First-principles data

Task: estimate the r2SCAN result for the (110) cubic CaAuBi surface (9.7 Å thick).
Answer: mean NN distance 2.908 Å, z_max − z_min of the slab's atomic positions 7.674 Å and smallest interatomic separation 2.820 Å

Q: What does r2SCAN give for the (110) cubic Nb₂MoCo surface (Fm3̄m, cubic) (6.6 Å thick)?
A: The mean density of states in a window of roughly ±0.2 eV centred on E_F is 0.900 states/eV per atom, the spin polarization ratio near the Fermi energy is -9.50 % and the max. atomic spin moment m_s is 1.736 Bohr magnetons.

Q: What does PBEsol give for tetragonal Pd₉Au₂Zn (P4/mmm, tetragonal)?
A: The mean density of states in a window of roughly ±0.4 eV centred on E_F is 1.053 states/eV per atom.

Task: estimate the SevenNet-l3i5 (machine-learned potential) result for Na3HClF (C2/m).
Answer: atomic volume 17.0 Å³/atom